Q: What does optPBE-vdW give for Zr4V4SnGe3 (space group I4mm)?
A: The average DOS within approximately ±0.4 eV of the Fermi level is 0.569 states/eV per atom and the alloy formation enthalpy from the P4/nmm parent compounds ZrVSn and ZrVGe is 19.76 meV/atom.

Task: estimate the rev-vdW-DF2 result for YCoC (space group P42/mmc).
Answer: average DOS within approximately ±0.4 eV of the Fermi level 0.719 states/eV per atom, spin polarization P close to the Fermi level -19.98 % and maximum spin magnetic moment on a single atom 0.317 μB

Task: estimate the r²SCAN result for monoclinic LuScTiCo3 (space group C2/m) (remark: doubtful).
Answer: average DOS within approximately ±0.4 eV of the Fermi level 0.414 states/eV per atom, spin polarization P close to the Fermi level 34.61 %, maximum spin magnetic moment on a single atom 1.248 μB and alloy formation enthalpy from the Cmmm parent compounds Sc2TiCo3 and Lu2TiCo3 7.840 meV/atom

Q: What does vdW-DF3-opt1 give for Sr2Ni2In3Sn3 (space group C2)?
A: The average DOS within approximately ±0.4 eV of the Fermi level is 0.440 states/eV per atom.

Task: estimate the HSE12s result for rhombohedral La2Rh3Ni (space group R-3m).
Answer: average DOS within approximately ±0.4 eV of the Fermi level 0.472 states/eV per atom

Task: estimate the HSE06 result for moncheite (PtTe2).
Answer: average DOS within approximately ±0.4 eV of the Fermi level 0.309 states/eV per atom

Q: What does r²SCAN+rVV10 give for trigonal ordered PtS0.5Se1.25Te0.25 (space group P3m1) ((0001)-plane biaxial strain: +1%)?
A: The average DOS within approximately ±0.4 eV of the Fermi level is 0.260 states/eV per atom.

Q: What does PBEsol give for tetragonal Hf2TaWSi2 (space group P-4m2)?
A: The average DOS within approximately ±0.4 eV of the Fermi level is 0.404 states/eV per atom and the highest Γ-point phonon frequency of the simulation cell is 375.3 cm⁻¹.